| Compound | Symmetry | Functional | Result |
|---|---|---|---|
| TaRuCoPt | P4mm | DFT (LDA) | density of states within about 0.2 eV of the Fermi level 1.041 states/eV per atom; mean Fermi velocity 2.301 10⁵ m/s |
| Li2LaPb | Fm-3m, no. 225 | PET-OMat-S (machine-learned potential) | shear modulus (Hill average) 24.68 GPa; Young's modulus (Hill average) 60.46 GPa; elastic constant C11 77.21 GPa; elastic constant C12 16.34 GPa; elastic constant C44 21.45 GPa; Poisson's ratio (Hill average) 0.225 |